Crystal & Symmetry & Case & Method & Remark & Result \\
\hline
HgPbSSe & Pmm2 & - & r2SCAN & doubtful & harmonic average of the effective mass of holes over crystal directions 0.893 m_0 \\
Ti$_3$CrW$_2$N$_6$ & P$\bar{6}$, hexagonal & - & MACE-MPA-0 (machine-learned potential) & - & E$_f$ -0.81 eV/atom \\
WAs$_2$O$_7$ & P2$_1$/c, monoclinic & +2.4% (010) biaxial strain, out-of-plane dimension fixed & LDA & - & CBM effective mass 1.04 m_0 \\
In$_2$AlP$_3$ & I$\bar{4}$m2, tetragonal & - & LDA & - & elastic Debye temperature θ$_D$ 350.2 K \\